Si2N2O, recoiling Si atom, sinoite structure, axes c < b < a, bonded to 3 N and 1 O, 200-atom cell at 0 K, kicked along [-0.25 0.69 1], 46° from pointing at a bonded neighbour, on a line that passes 0.5 Å from the O atom 3.3 Å ahead, one trajectory after a recoil of 46.9 eV by RPBE on r2SCAN geometries (remark: not checked against measurements) → potential energy over the perfect crystal's (at the trajectory's highest frame) 33.36 eV
cleavage of the Hf–O bond of Hf(OSiH₃)₂(OH)–OSiH₃, a molecular model of hafnium silicate, by H₂O₂ in aqueous solution with retention of the O–O linkage, 3 added explicit waters, c(etchant) = 1 mol/L, via initial addition of the new group to the metal by PBE0-D3(BJ)/SMD//B3LYP-D4 (remark: this method missed its lab check; includes the metal's uptake of water; the metal may hold too few waters; forms with a further bridge, which can be much lower, were left out) → Gibbs energy of the product complex relative to the separated reactants (25 °C) -12.6 kJ/mol